DFT results

Crystal  Space group  Case  Method  Ionization energy [eV]
CsSbF6(11-20) slab  No. 148  slab thickness = 11.3 Å  DFT (LDA)  9.85